DFT results

crystal  symmetry  functional  remark  result  measured
KCuRuF$_{7}$  C2/c, No. 15  DFT-r2SCAN  -  maximum magnetic moment on an individual atom 1.19 Bohr magnetons; spontaneous magnetization 0.00 T; FM stabilisation energy against the most favourable competing order -3 meV per magnetic atom  -
ZrMn$_{4}$Ga$_{2}$Sn  I4/mmm, No. 139  r2SCAN+rVV10  -  maximum magnetic moment on an individual atom 3.50 Bohr magnetons; spontaneous magnetization 1.12 T; unsigned degree of spin polarisation at E$_{F}$ 8 %; FM stabilisation energy against the most favourable competing order 45 meV per magnetic atom  -
TiMnGa  P63/mmc  DFT-PBE  -  maximum magnetic moment on an individual atom 2.65 Bohr magnetons; spontaneous magnetization 0.51 T; unsigned degree of spin polarisation at E$_{F}$ 20 %; FM stabilisation energy against the most favourable competing order 46 meV per magnetic atom  -
Ac$_{2}$MgFeO$_{6}$  C2/m, No. 12  r2SCAN+U  -  maximum magnetic moment on an individual atom 3.37 Bohr magnetons; spontaneous magnetization 0.37 T; FM stabilisation energy against the most favourable competing order 8 meV per magnetic atom  -
manganese trifluoride  C2/c, No. 15  r2SCAN+U  -  maximum magnetic moment on an individual atom 3.30 Bohr magnetons; FM stabilisation energy against the most favourable competing order 8 meV per magnetic atom  ordered moment 4 μB (monoclinic, for Mn, neutron diffraction)
manganese tellurite  R$\bar{3}$, No. 148  r2SCAN+U  -  maximum magnetic moment on an individual atom 4.21 Bohr magnetons; spontaneous magnetization 0.00 T; FM stabilisation energy against the most favourable competing order -42 meV per magnetic atom  -
rocksalt europium(II) sulfide  -  HSE06+D3  -  maximum magnetic moment on an individual atom 6.87 Bohr magnetons; spontaneous magnetization 1.62 T; FM stabilisation energy against the most favourable competing order 10 meV per magnetic atom  saturation magnetisation 1.49 T
ScMnCo  Imma, No. 74  DFT-r2SCAN  -  maximum magnetic moment on an individual atom 3.16 Bohr magnetons; spontaneous magnetization 0.94 T; unsigned degree of spin polarisation at E$_{F}$ 26 %; FM stabilisation energy against the most favourable competing order 42 meV per magnetic atom  -
CsCrZrF$_{7}$  Amm2, No. 38  r2SCAN+U  -  maximum magnetic moment on an individual atom 3.21 Bohr magnetons; spontaneous magnetization 0.00 T; FM stabilisation energy against the most favourable competing order -6 meV per magnetic atom  -
Mn$_{3}$NiH$_{6}$  R$\bar{3}$m, No. 166  DFT-r2SCAN  -  maximum magnetic moment on an individual atom 2.96 Bohr magnetons; spontaneous magnetization 1.72 T; unsigned degree of spin polarisation at E$_{F}$ 44 %; FM stabilisation energy against the most favourable competing order 27 meV per magnetic atom  -
LiNi2FeO4  Cmmm  r2SCAN+U  -  maximum magnetic moment on an individual atom 4.00 Bohr magnetons; spontaneous magnetization 0.80 T; FM stabilisation energy against the most favourable competing order -66 meV per magnetic atom  -
Mn$_{3}$CoP$_{4}$  Pm, No. 6  DFT-r2SCAN  -  maximum magnetic moment on an individual atom 2.36 Bohr magnetons; spontaneous magnetization 0.00 T; unsigned degree of spin polarisation at E$_{F}$ 0.0 %; FM stabilisation energy against the most favourable competing order -29 meV per magnetic atom  -
Sr$_{2}$FeRuO$_{6}$  C2/m, No. 12  PBE+U  -  maximum magnetic moment on an individual atom 3.81 Bohr magnetons; spontaneous magnetization 0.00 T; FM stabilisation energy against the most favourable competing order -104 meV per magnetic atom  -
KNaVF$_{6}$  P4/nmm, No. 129  DFT-r2SCAN  the magnetic order is undecided  maximum magnetic moment on an individual atom 0.75 Bohr magnetons; spontaneous magnetization 0.08 T; FM stabilisation energy against the most favourable competing order 0.0 meV per magnetic atom  -
ScCrF$_{5}$  P2$_{1}$/m, No. 11  r2SCAN+U+rVV10  the magnetic order is undecided  maximum magnetic moment on an individual atom 3.05 Bohr magnetons; spontaneous magnetization 0.00 T; FM stabilisation energy against the most favourable competing order 0.0 meV per magnetic atom  -
CsNa2Mn3As3  P4/nmm  DFT-r2SCAN  -  maximum magnetic moment on an individual atom 4.00 Bohr magnetons; spontaneous magnetization 0.00 T; FM stabilisation energy against the most favourable competing order -421 meV per magnetic atom  -